{"formula": "product complex of the gas-phase reaction Si(CH3)2(N(CH3)2)2 + Si(OH)2(OSiH3)2 → Si(CH3)2(N(CH3)2)(OSi(OH)(OSiH3)2) + HN(CH3)2", "case": "singlet; second reactant: a molecular model of a geminal silanol; surface modeled: silica", "xc": "ωB97X-D3(BJ)", "entropy relative to the separated reactants at 298 K and 1 bar [J/(mol K)]": -215.7, "Σq_Hirshfeld (atoms of reactant 1) [e]": 0.27}
{"formula": "an intermediate of the gas-phase ligand exchange WOCl4 + AlH(CH3)2 → WH(O)Cl3 + Al(CH3)2Cl", "case": "singlet, with both the old and the new bonds", "xc": "ωB97X-D3(BJ) (ωB97X-V for some structures)", "entropy relative to the separated reactants at 298 K and 1 bar [J/(mol K)]": -162.6}
{"formula": "product complex of the gas-phase ligand exchange IrCp(CO)2 + Al(CH3)3 → Ir(CH3)(CO)2 + Al(CH3)2Cp", "case": "singlet spin state", "xc": "ωB97X-D3(BJ)", "entropy relative to the separated reactants at 298 K and 1 bar [J/(mol K)]": -185.8, "d(Ir–Al) of the additional bond between the reactants [angstrom]": 2.45, "Mayer bond index of the additional Ir–Al bond joining the two reactants": 0.66, "Σq_Hirshfeld (atoms of reactant 1) [e]": 0.15}
{"formula": "product complex (PC) for the ligand exchange MoCl5(g) + AlI3(g) → MoCl4I(g) + AlClI2(g)", "case": "in the doublet electronic state", "xc": "ωB97X-D3(BJ)", "entropy relative to the separated reactants at 298 K and 1 bar [J/(mol K)]": -188.4, "d(Cl–Al) of the additional bond between the reactants [angstrom]": 2.24, "Mayer bond index of the additional Cl–Al bond joining the two reactants": 0.70, "Σq_Hirshfeld (atoms of reactant 1) [e]": 0.08, "sum of atomic spin populations over the first reactant": 0.91}
{"formula": "reactant complex of the gas-phase abstraction Pt(CH3)2(cod) + Cl → Pt(CH2)(CH3)(cod) + HCl", "case": "doublet; cod: 1,5-cyclooctadiene", "xc": "ωB97X-D3(BJ)", "entropy relative to the separated reactants at 298 K and 1 bar [J/(mol K)]": -118.3, "d(Pt–Cl) of the additional bond between the reactants [angstrom]": 2.46, "Mayer bond index of the additional Pt–Cl bond joining the two reactants": 0.77, "Σq_Hirshfeld (atoms of reactant 1) [e]": 0.32, "sum of atomic spin populations over the first reactant": 0.72}
{"formula": "intermediate of the gas-phase ligand exchange Ru(dmpd)2 + AlH3 → RuH(dmpd) + AlH2(dmpd)", "case": "singlet, with both the old and the new bonds; dmpd: 2,4-dimethylpentadienyl", "xc": "ωB97X-D3(BJ)", "entropy relative to the separated reactants at 298 K and 1 bar [J/(mol K)]": -145.1, "d(Ru–Al) of the additional bond between the reactants [angstrom]": 2.96, "Mayer bond index of the additional Ru–Al bond joining the two reactants": 0.26, "Σq_Hirshfeld (atoms of reactant 1) [e]": 0.20}
{"formula": "pre-reaction complex of the gas-phase oxidative addition Ni(CO)3 + SiH2Cl2 → Ni(SiH2Cl)Cl(CO)3", "case": "singlet spin state", "xc": "ωB97X-D3(BJ)", "entropy relative to the separated reactants at 298 K and 1 bar [J/(mol K)]": -154.5, "d(Ni–H) of the additional bond between the reactants [angstrom]": 1.54, "Mayer bond index of the additional Ni–H bond joining the two reactants": 0.41, "Σq_Hirshfeld (atoms of reactant 1) [e]": 0.08}
{"formula": "product-complex minimum on the gas-phase potential energy surface for the protolysis RuF5 + N2H4 → Ru(NH2NH)F4 + HF", "case": "on the quartet potential energy surface", "xc": "ωB97X-D3(BJ)", "remark": "spin-contaminated", "entropy relative to the separated reactants at 298 K and 1 bar [J/(mol K)]": -133.8, "Σq_Hirshfeld (atoms of reactant 1) [e]": -0.47, "sum of atomic spin populations over the first reactant": 3.49}